First-principles data

8H-CSi (P6_3mc)
functional: HSE06 (on a learned potential's structures, which DFT didn't relax again where its forces were small, with any size correction from that potential's own relaxations, and in HSE06's lattice)
HSE06 migration barrier of interstitial Cu along the lowest-energy path: 1.66 eV

orthorhombic Ba2O7Ta2 (Cmcm)
functional: HSE06 (on a learned potential's structures, which DFT didn't relax again where its forces were small, with any size correction from that potential's own relaxations, and in HSE06's lattice)
HSE06 migration barrier of interstitial Cu along the lowest-energy path: 0.27 eV

orthorhombic O15Pb5Ti4Zr (Cmm2)
functional: a search for hops corrected in HSE06 (with a learned potential, which alone relaxed some or all structures)
remark: here with no correction for the supercell's size
HSE06 migration barrier of interstitial Cu along the lowest-energy path: 0.81 eV

Mg11Al6Ti6O32 (R-3m), ion: Cu, by: interstitial, directions: 1
functional: HSE06 (on a learned potential's structures, which DFT didn't relax again where its forces were small, with any size correction from that potential's own relaxations, and in HSE06's lattice)
HSE06 migration barrier of interstitial Cu along the lowest-energy path: 2.39 eV

orthorhombic Ni11O13Zn2 (Immm)
functional: a search for hops corrected in HSE06 (with a learned potential, which alone relaxed some or all structures)
HSE06 migration barrier of interstitial Cu along the lowest-energy path: 0.49 eV

orthorhombic CaLaO4Y (Pnma), ion: Cu, by: interstitial, directions: 1
functional: a search for hops corrected in HSE06 (with a learned potential, which alone relaxed some or all structures)
HSE06 migration barrier of interstitial Cu along the lowest-energy path: 0.95 eV

Mg2Ni2Ta2O9 (P-3c1), ion: Cu, by: interstitial, directions: 1
functional: HSE06 (on a learned potential's structures, which DFT didn't relax again where its forces were small, with any size correction from that potential's own relaxations, and in HSE06's lattice)
HSE06 migration barrier of interstitial Cu along the lowest-energy path: 1.04 eV

trigonal Nb6O11Si2 (P-3m1), ion: Cu, by: interstitial, directions: 1
functional: a search for hops corrected in HSE06 (with a learned potential, which alone relaxed some or all structures)
HSE06 migration barrier of interstitial Cu along the lowest-energy path: 3.62 eV